DFT results

r2SCAN+rVV10 run on amorphous Al2O3 with 7.2 OH/nm², reaction [C5H5N]* + Mo(CO)6 → [C5H5N]Mo(CO)5* + CO at a full inhibitor layer of pyridine (bound by pyridine → pyridine*; 0.9 per nm²), 1.11 nm² cell (remark: not checked against measurements; a product has no bond to the surface, and might desorb; one patch of a glass that a learned potential made; other bonds change too; the slab has a lower form) finished: reaction energy from the separated reactants to the adsorbed products = 0.52 eV, reaction energy from the separated reactants to the separated products = 0.80 eV
harmonic transition-state theory on RPBE//rev-vdW-DF2 run on CCHCHCHC* → CHCHCHC* + C* on O-precovered Ru(0001) (9.8 O/nm²), 1.02 nm² cell (remark: the barrier may be too low, as DFT didn't follow the whole path) finished: log10(k_1/s⁻¹), forward step, T = 200 °C = -19.8, log10(k_1/s⁻¹), forward step, T = 300 °C = -14.2, log10(k_1/s⁻¹), forward step, T = 400 °C = -10.2, log10 of the reverse rate constant in s⁻¹ at 300 °C, per site at unit coverages = 2.8
PBEsol run on perfect crystal of CsCl-type NiAl, pulled normal to (111) at 0 K with the lateral lattice held and no shear, in its smallest cell, which allows no slip (remark: not checked against measurements) finished: maximum normal stress in a first-principles tensile test = 27.9 GPa
r2SCAN ΔSCF on r2SCAN+rVV10 geometries run on gaseous tricarbonyl(1,3-cyclohexadiene)ruthenium (Ru(chd)(CO)3), Ru atom (bonded to 7 C), isolated molecule (remark: its lab check passed, but lacked some of these elements; its calibration, in a metal, may not carry over; less sure for a transition metal in a compound) finished: Ru 3d5/2 core ionization energy (vacuum-level reference, calibrated using one measured peak) = 287.41 eV
HSE06 run on zinc blende gallium phosphide (F-43m, #216), H_i, charge 0, spin 1/2, about C3v symmetry, nucleus: P with 4 Ga at 2.35 to 2.36 Å, 4.52 Å from the atom with the most spin, mean of 6 alike (remark: this charge is never the stable one; the isotropic part lacks core polarization) finished: ³¹P HFC A_xx (principal value of smallest magnitude) = 9.90 MHz, middle principal phosphorus-31 HFC value by magnitude = 10.2 MHz, ³¹P principal hyperfine coupling constant (largest in magnitude) = 16.3 MHz
CCSD(T)//ωB97X-D3(BJ) run on the gas-phase dissociative electron attachment e⁻ + SnF3Cl → SnF3 + Cl⁻ (remark: not checked against measurements) finished: reaction threshold energy from thermochemistry at 0 K = 0.11 eV
HSE06-D3(BJ)//r2SCAN+rVV10 run on non-crystalline Si3N4 with 4.3 surface NH2 and 4.3 surface NH per square nanometer, tricarbonyl(2,3-dimethylbutadiene)ruthenium adsorbed on a full inhibitor layer of butanal (bound by butanal → C4H8O*; 0.9 per nm²), 1.16 nm² cell (remark: not checked against measurements; one patch of a glass that a learned potential made; the slab has a lower form) finished: ΔE_ads for the molecularly adsorbed state (negative = stable) = -0.87 eV
ωB97M-V without VV10//ωB97X-D3(BJ) run on gaseous RuCp(allyl), name: (allyl)(cyclopentadienyl)ruthenium finished: magnitude of the dipole moment = 0.29 D
PBEsol on HSE06 geometries run on α-quartz silica (P3221, #154), Ga_Si-N_O, charge -1, spin 1/2, about C1 symmetry finished: integrated spin density summed over all Ga sites = 0.00 electrons, integrated spin density summed over all N sites = 0.86 electrons, integrated spin density summed over all O sites = 0.11 electrons, integrated spin density summed over all Si sites = 0.02 electrons
HISS run on N on O's site in amorphous In-Ga-Zn oxide (In:Ga:Zn = 3:2:1), at an O site originally bonded to Zn at 2.01 Å, In at 2.04 Å, In at 2.10 Å, Fermi level at the conduction band minimum, against ½N2 and ½O2 (remark: a learned potential made the glass; not checked against measurements, and a related check on crystals missed; a single hole may be bound too weakly; one site in one model) finished: E_form, charge state 0 = 4.63 eV
DD-PBE0 on HSE06 geometries run on c-silicon, Ga_Si-V_Si, charge 0, spin 1/2, about Cs symmetry, nucleus: Si with 3 Si at 2.34 to 2.35 Å, with the most spin finished: integrated spin magnetization in the atom's Voronoi volume = 0.467 electrons
PBEsol ΔSCF on HSE06 geometries run on SiO2 film on the Si(110) substrate, O atom (bonded to 2 Si at 1.61 Å with an angle of 142°; 4.1 Å from the defect's centre; 3.6 Å into the amorphous SiO2 from the interface) at a Si dangling bond (backed by three O) (charge 0; spin moment 1 μB; 4.3 Å into the amorphous SiO2 from the interface) in a stack (remark: atoms' shifts narrowly missed their lab check; one small model of the interface; the mean of any spin-split line) finished: E_B(O 1s, with defect) − E_B(O 1s, same atom without defect) = 0.00 eV
r2SCAN run on amorphous indium gallium zinc oxide with an atomic ratio of In:Ga:Zn = 10:1:1, Ga atom (bonded to 4 O; 3.61 Å from the defect) at an O vacancy holding one H (charge -1; as H on metal; the missing O was bonded to 3 In; nearest metals In at 2.1 Å, In at 2.1 Å, In at 3.1 Å, In at 3.6 Å and Ga at 3.7 Å) (remark: not checked against measurements; a learned potential made the glass; it may ionize in a larger cell; metals trap two of the electrons, and in HSE06 such forms are almost never as stable as charge +1; includes a lasting rearrangement of the glass; without the cell's charged background, about 0.2 eV higher per unit of positive charge; with the core hole its sign may differ) finished: initial-state gallium 1s core-electron binding energy minus its mean value in the film without defects = -0.17 eV, ΔE_B(Ga 1s, initial state) with respect to the same site in the defect-free cell = 0.03 eV
LAK + Landauer transport run on bcc W(110) / C2/m CuAl(010) junction, listed from the bottom up, matched at 19:2 surface cells, strained by up to 0.4%, each crystal's close-packed rows turned from the last one's by 2° (remark: the same calculation in r2SCAN missed its lab check on sharp joins of pure metals; an idealized interface) finished: specific resistance = 3.26 fΩ m², mean electron reflection probability for incidence from the lower W = 70.2 %, ⟨R⟩ from the top CuAl side = 66.5 %, ballistic Landauer conductance per unit area = 0.2099 ×10¹⁵ S/m²
r2SCAN + spin-orbit coupling run on α-tungsten carbide, r2SCAN structure finished: areal ballistic conductance for transport normal to the (0001) plane = 0.204 ×10¹⁵ S/m², areal ballistic conductance for transport normal to the (10-10) plane = 0.237 ×10¹⁵ S/m², areal ballistic conductance for transport normal to the (11-20) plane = 0.237 ×10¹⁵ S/m², areal ballistic conductance for transport normal to the (10-11) plane = 0.242 ×10¹⁵ S/m²
r2SCAN on r2SCAN+rVV10 geometries run on clean NiSi(010) (Pnma setting, b the shortest axis), intact adsorbed OH, coverage 0.89 per nm² (remark: the thin slab distorts; the surface is metastable, as it has a lower form) finished: work function after adsorption = 4.83 eV
optB88-vdW//rev-vdW-DF2 run on reaction AlCpCl* → AlCl* + (Cp)* on Al/Rh-terminated RhAl(110) (remark: this method puts whole depositions too far uphill) finished: reaction energy with each species adsorbed separately = 0.00 eV
optB88-vdW//rev-vdW-DF2 run on Mo(110) with adsorbed Mo(C2H5)F3 (remark: the same calculation in rev-vdW-DF2 missed its lab check) finished: formation energy w.r.t. Mo(s) + CH4(g) + HF(g) + H2(g) = -2.37 eV
scalar-relativistic ωB97M-V run on pair of neutral Si and S atoms in vacuum, lowest electronic state found, head-on collision, by centre-of-mass energy (remark: not checked against measurements) finished: distance of closest approach r_0 at E = 1000 eV = 0.4157 Å, distance of closest approach r_0 at E = 3000 eV = 0.2506 Å
r2SCAN+rVV10 run on Ca and Si co-doped wurtzite AlN (16.7% and 16.7% of cation sites, respectively), (0001) film at 0% biaxial strain, one quasi-random Al32Ca8Si8N48 cell finished: density ρ = 3.237 g/cm^3, effective polar phonon frequency perpendicular to c = 593 cm⁻¹, effective frequency of polar phonons polarized along c = 526 cm⁻¹
PBEsol run on Mg and Mo co-doped wurtzite AlN (12.5% and 4.17% of cation sites, respectively), stress-free, one quasi-random Al40Mg6Mo2N48 cell, single domain (remark: not checked against measurements) finished: e33 = 1.96 C m⁻², e31 = -0.64 C m⁻², e15 = -0.29 C m⁻², piezoelectric stress constant e31,f of a clamped thin film = -1.44 C m⁻²
r2SCAN+rVV10 + harmonic transition-state theory on rescaled r2SCAN geometries and vibrations run on Ir (iridium) (Fm-3m, #225), interstitial F (F_i) diffusion, under 1 bar each of HF and H2, as if the solution stayed dilute and no compound formed (remark: not checked against measurements) finished: log10 permeability in atoms/(m·s) at 100 °C = -95.8, log10 permeability in atoms/(m·s) at 400 °C = -45.0, log10 permeability in atoms/(m·s) at 800 °C = -21.4
LAK on r2SCAN+rVV10 geometries run on 2H-phase MoTe2 (P63/mmc) with 12.5% substitution of Nb for Mo (dopant density 1.6×10²¹ cm⁻³), bulk layered crystal, periodic array of neutral dopants, at the undoped r2SCAN+rVV10 lattice, no spin-orbit coupling (remark: the same calculation in HSE06 missed its lab check) finished: calculated E_g(doped) − E_g(undoped), taken between host-like band edges = -0.063 eV
LDA run on hexagonal wurtzite GaN having Mg on 12.5% of its cation sites and compensating vacancies on 4.17% of its N sites, stress-free, one quasi-random Ga42Mg6N46 cell (remark: not checked against measurements; the gap is narrow, which makes responses unsure) finished: thickness-mode electromechanical coupling coefficient kt² = 3.2 %
HISS run on regular Al-O bond near the interface of Al2O3 on Al0.25Ga0.75N(0001), 1.6 Å into the amorphous Al2O3 from interface 1, the Ga face, (0001), of Al0.25Ga0.75N against Al2O3, total charge 0, reaction: among the atoms of Al-O + HF, a step that breaks O-Al, Al-F, O-H and Al-F and forms O-H, O-Al, Al-F and Al-F (remark: one path at one site in one model; not checked against measurements) finished: ΔE_rxn = 2.08 eV
ωB97X-D3(BJ) run on product complex of the gas-phase ligand exchange Rh(acac)3 + AlH3 → RhH(acac)2 + AlH2(acac), singlet; acac: acetylacetonate finished: entropy with respect to the infinitely separated reactants (298 K, 1 bar) = -131.8 J/(mol K), Hirshfeld group charge Q of the atoms originating from the first reactant = -0.01 e
HSE06 on r2SCAN geometries run on amorphous indium gallium zinc oxide with an atomic ratio of In:Ga:Zn = 1:3:2, In atom (bonded to 5 O; 3.63 Å from the defect) at an O vacancy holding two H (charge +2; as one H on metal and a hydroxyl; the missing O was bonded to 2 Ga and 1 Zn; nearest metals Ga at 1.7 Å, Zn at 1.9 Å, Ga at 2.5 Å, Ga at 3.1 Å and In at 3.5 Å) (remark: such values missed their lab check, which had only other elements; a learned potential made the glass) finished: ¹¹⁵In NQCC (C_Q) = 248 MHz
PBEsol ΔSCF on HSE06 geometries run on atomistic model 2 of GeO2 on the (001) surface of germanium, Ge atom (bonded to 2 O at 1.76 to 1.79 Å and 2 Ge at 2.44 to 2.54 Å; 0.5 Å into the amorphous GeO2 from the interface) in a stack (remark: atoms' shifts narrowly missed their lab check; one small model of the interface; includes this model's interface dipole) finished: Ge 2p XPS peak shift towards higher binding energy from the average position inside the elemental germanium = 0.70 eV, initial-state Ge 2p core-level shift with respect to the average line position in the Ge interior = 0.04 eV, final-state part of the Ge 2p CLS (vs. Ge interior mean) = 0.66 eV
LAK on r2SCAN geometries run on amorphous indium gallium zinc oxide with an atomic ratio of In:Ga:Zn = 4:2:3, In atom (neighbours O at 2.06, 2.14, 2.20 and 2.21 Å; nearest metal Ga at 2.97 Å; 1.89 Å from the defect) with the most spin in its sphere at an O vacancy (charge +1; the missing O was bonded to 1 In and 2 Ga; nearest metals Ga at 1.8 Å, In at 1.9 Å, Ga at 2.9 Å, In at 3.0 Å and Zn at 3.3 Å) (remark: not checked against measurements; a learned potential made the glass; the isotropic part lacks core polarization; this form is never the stable one in HSE06) finished: ¹¹⁵In hyperfine tensor average (A_xx + A_yy + A_zz)/3 = 2722 MHz, A_min(¹¹⁵In) (hyperfine principal value of smallest magnitude) = 2640 MHz, principal value of A(¹¹⁵In) with the second-largest magnitude = 2644 MHz, principal value of A(¹¹⁵In) with the largest magnitude = 2881 MHz
PBEsol ΔSCF on r2SCAN geometries run on 4H-silicon carbide (P63mc, #186), As_Si-C_i, 4H polytype, charge -1, on the Si site with 4 C at 1.89 to 1.90 Å, atom: Si with 5 C at 1.86 to 1.96 Å, 2.0 Å from the defect (remark: such values missed their lab check; the frozen core may make Si's shifts 10 to 20% too large) finished: Si 2p core-level shift relative to the same site in the perfect crystal = -0.65 eV, Si 2p binding energy minus its site-averaged value in the defect-free lattice = -0.63 eV
LAK on r2SCAN geometries run on a-Ga-Zn-O (cation ratio Ga:Zn = 5:1), Ga atom (neighbours O at 1.84, 1.85, 1.85 and 1.96 Å; nearest metal Ga at 3.04 Å; 4.51 Å from the defect) at an O vacancy (charge +1; the missing O was bonded to 3 Ga; nearest metals Ga at 1.6 Å, Ga at 2.0 Å, Ga at 2.1 Å, Zn at 3.1 Å and Ga at 3.1 Å) (remark: not checked against measurements; a learned potential made the glass; the isotropic part lacks core polarization; this form is never the stable one in HSE06) finished: isotropic component of the ⁶⁹Ga hyperfine coupling tensor = 108 MHz, smallest-magnitude principal value of the ⁶⁹Ga hyperfine tensor = 105 MHz, intermediate-magnitude ⁶⁹Ga A-tensor principal component = 105 MHz, principal ⁶⁹Ga hyperfine coupling constant of largest magnitude = 114 MHz
harmonic transition-state theory on rev-vdW-DF2 run on NH2NH* fragmentation step giving NH2* + NH* on an Rh(211) slab (remark: this method missed its lab check on barriers) finished: log10(k_1/s⁻¹), forward step, T = 200 °C = 7.9, log10(k_1/s⁻¹), forward step, T = 300 °C = 8.9, log10(k_1/s⁻¹), forward step, T = 400 °C = 9.6, log10 of the reverse rate constant in s⁻¹ at 300 °C, per site at unit coverages = -5.7